Calculated properties

Sr2Ru2Si2C (C2/m) was studied in DFT-r2SCAN, where its elastic constant C11 equals 188 GPa, its elastic constant C12 equals 49.6 GPa, its elastic constant C13 equals 23.5 GPa, its elastic constant C22 equals 173 GPa, its elastic constant C23 equals 42.7 GPa and its elastic constant C33 equals 99.7 GPa.